Simulation summary

## LiPtBe₂ in #225
linear response in PBEsol results
electron-phonon coupling parameter λel-ph: 0.59

## SrCa₂C₃S in #4
a switching path (energies and Berry phases in r2SCAN) results
intrinsic coercive field: 27.8 MV/cm

## ScInF₆ in #148
r2SCAN meta-GGA results
remark: without LO-TO splitting
highest phonon wavenumber at q = 0 (without LO–TO splitting): 619 cm^-1

## LiTl2 in I4/mmm
r2SCAN with the coupling to phonons results
γ (r2SCAN): 4.56 mJ/(mol K²)

## PtAu in #166
DFT (PBEsol) results
lowest principal resistivity ρ_min at 300 K (phonon scattering only): 3.18 μΩ cm
ratio of the largest to the smallest principal resistivity: 1.37
ρph(77 K) from Ziman's resistivity formula: 0.76 μΩ cm
temperature coefficient of resistivity (TCR) due to electron-phonon scattering at 300 K: 0.347 % per K
Drude transport lifetime τtr at T = 300 K: 26.5 fs
DFT-PBEsol intraband plasma frequency: 6.89 eV

## zinc telluride
r2SCAN meta-GGA results
ρ: 5.60 g/cc
signed distance to the hull of all other phases (positive above): -402 meV per atom
E_coh: 2.44 eV/atom
experiment: density 5.72 g/cm³, cohesive energy 109 kcal/mol (ZnS type, atomization enthalpy at 298 K, thermochemical cycle)

## Ca₂YAgSe₄ in #65
r2SCAN+rVV10 results
static dielectric constant κ: 19.7

## NaMgHgBi in #216
PBEsol, quasi-harmonic to first order results
orientationally averaged linear TEC α at T = 300 K (GGA-PBEsol): 27.7 ppm/K
average Grüneisen parameter at 300 K (PBEsol): 1.85
αV BT (300 K, PBEsol): 3.05 MPa/K

## BaCu₂S₂ in #139
r2SCAN meta-GGA results
remark: without LO-TO splitting
highest phonon wavenumber at q = 0 (without LO–TO splitting): 296 cm^-1

## LiCu₂P₂ in #139, wavelength: 633, thickness: 10
DFT (PBE) results
solar absorptance of a flat surface: 55 %
T_vis (daylight, 10 nm thick film): 30 %
width of the hyperbolic energy window: 0.00 eV
polarization contrast in reflectance at 633 nm: 20 points

## KIO3 in R3c
r2SCAN meta-GGA results
electronic contribution to the dielectric constant: 3.29
min. optical phonon freq. (Γ point): 31 cm^-1
frequency of the highest optical mode at the Γ point (LO–TO splitting included): 812 cm^-1
average frequency of the IR-active modes: 58 cm^-1

## Li4AgCl5 in I4/mmm, temperature: 300, carriers: electrons, doping: 19
phonons at Γ and the response to a field (r2SCAN+rVV10) results
static dielectric constant used in AMSET: 17.7
polar phonon effective energy ħω_eff: 36 meV

## ReZn₆ in #225
r2SCAN meta-GGA results
E_f: -0.10 eV/atom

## InGaN₂ in #156
a calculation of effective masses (r2SCAN on HSE06's structure, without spin-orbit coupling) results
average hole effective mass (r2SCAN): 1.36 m_0
electron DOS mass: 0.09 m_0
effective electron mass mn* in the direction of lowest mass: 0.10 m_0
heaviest principal electron mass: 0.10 m_0
energy separation to the next conduction band at the CBM: 3.10 eV
hole density-of-states effective mass: 2.26 m_0

## RaAg₂Tl in #12
r2SCAN meta-GGA results
ρ: 8.78 g/cc
E_coh: 2.53 eV/atom
DOS(EF): 0.484 per eV per atom

## TiMoN2 in P63/mmc
r2SCAN meta-GGA results
net magnetic moment μ: 0.00 μB/atom

## NaRhH₃ in #221
r2SCAN meta-GGA results
intrinsic resistivity at 300 K: 1.2 μΩ cm

## NaLi₂Sn₂ in #139
r2SCAN meta-GGA results
net magnetic moment μ: 0.00 μB/atom

## Bi₂BrF₇ in #8
r2SCAN+rVV10 results
E_f: -2.16 eV/atom

## NaCrTe₂ in #164
r2SCAN+rVV10 results
electron DOS mass: 5.04 m_0
effective electron mass mn* in the direction of lowest mass: 0.61 m_0
energy separation to the next conduction band at the CBM: 0.59 eV
hole density-of-states effective mass: 1.94 m_0
hole effective mass in the lightest direction: 0.55 m_0
vertical energy spacing from the valence band edge to the next band below: 0.00 eV

## Mn₃As₂ in #224
r2SCAN+rVV10 results
ρ: 5.25 g/cc
signed distance to the hull of all other phases (positive above): 103 meV per atom
E_coh: 3.61 eV/atom

## RbKZnPb in #11, carriers: electrons
a thermal average over PBEsol's bands (fitted to HSE06's, with spin-orbit coupling) results
conductivity effective mass of electrons: 0.61 m_0

## Li2HPO4 in Pmn21
r2SCAN meta-GGA results
static dielectric constant κ: 5.0

## CsCl-type CaPd in #221
r2SCAN, for the best-conducting or the mean polarisation results
remark: above a zero of ε1 at 0.77 eV that is too damped to count
lowest plasmon energy ħω_p (highest-conductivity or averaged polarization): 9.72 eV

## CuHgSI in #26
r2SCAN+D4, averaged at 300 K results
direction-averaged hole mass: 1.06 m_0

## AuScS₂ in #166
DD-r2SCANH with spin-orbit coupling results
computed E_gap: 2.09 eV

## CsAlSi₂O₆ in #20
r2SCAN meta-GGA results
ρ: 3.15 g/cc
E_coh: 6.09 eV/atom
experiment: CsAlSi2O6 (pollucite, Ia-3d): density 2.9 g/cm³ (natural mineral, specific gravity)

## EuSnCl₄ in #123
r2SCAN+rVV10 results
E_f: -1.99 eV/atom

## chalcopyrite ZnSnP2 in I-42d
HSE06 hybrid DFT results
computed smallest direct gap: 1.69 eV
ρ: 4.48 g/cc
signed distance to the hull of all other phases (positive above): -19 meV per atom
experiment: band gap 1.62 eV, density 4.52 g/cm³ (chalcopyrite, 298 K, X-ray)

## BiSbTeS₂ in #62
HSE06 hybrid DFT results
computed E_gap: 1.62 eV

## Sb₃AsO₆ in #4
r2SCAN+rVV10 results
E_f: -1.40 eV/atom

## LaAlPb in #109
r2SCAN meta-GGA results
signed distance to the hull of all other phases (positive above): 107 meV per atom
DOS(EF): 0.29 per eV per atom